| crystal | space group | case | theory | remark | result |
|---|---|---|---|---|---|
| Ag2InNiF8 | P2/m, monoclinic | - | MS1 | - | calculated band gap 0.00 eV |
| Mg2Hg3S4Se | Imm2 | - | PBEsol | - | calculated smallest direct gap 0.555 eV |
| C26H17F2NO4 | P-1, triclinic | P = 2 GPa | HSE06+D3(BJ) | doubtful: the cell isn't fully relaxed | calculated smallest direct gap 3.772 eV |
| TaCo4Si5 | P4/mmm, tetragonal | - | r2SCAN | - | density of states within about 0.2 eV of the Fermi level 0.574 states/eV per atom; shear modulus (Hill average) 50.58 GPa; Young's modulus (Hill average) 141.4 GPa; elastic constant C11 285.6 GPa; elastic constant C12 219.4 GPa; elastic constant C13 176.4 GPa |
| AgCu3Al3 | R3m, rhombohedral | - | PBEsol | - | calculated band gap 0.00 eV |
| WHf3S4Se4 | R3m | - | WC | - | density of states within about 0.4 eV of the Fermi level 0.382 states/eV per atom |
| Y2BiC2 | I4/mmm, tetragonal | - | HSE06 | - | formation energy 0.32 eV/atom |
| HfSn2S6 | P-31m | - | r2SCAN+D3(BJ) | - | shear modulus (Hill average) 20.74 GPa; Young's modulus (Hill average) 51.94 GPa; elastic constant C11 126.5 GPa; elastic constant C12 36.89 GPa; elastic constant C13 10.27 GPa |